We ran rev-vdW-DF2 on Cl adatom on Mo(110) and found that its shortest interfacial Cl–Mo bond, adsorbate Cl to surface Mo is 2.49 Å.